Computed values

HSE06@PBE gives ordered AlP₀.₅As₀.₅ in P3m1, No. 156 (at 2 GPa) a computed VBM–CBM gap of 2.29 eV.

r²SCAN+D3(BJ)-ATM predicts that Ga₂NAs in R3m, No. 160 (+2.25% shear strain between [11-20] and [0001]) has a density of states within about 0.2 eV of the Fermi energy of 0.123 states/eV per atom.

PBEsol gives Ca₂GeO₄ in P2₁/c, No. 14 a Debye temperature ΘD from the average sound velocity of 425.2 K.

LDA predicts that MoReSe₄ in P6̄m2, No. 187 (remark: doubtful: it includes the strain energy of another functional's geometry) has a formation energy from the elements of -0.41 eV per atom.